First-principles data

phonons alone in r2SCAN, at 300 K run on Dy₂Pt₂Pb in P4/mbm, #127 finished: mean free path of conduction electrons at room temperature with the r2SCAN meta-GGA = 7.1 nm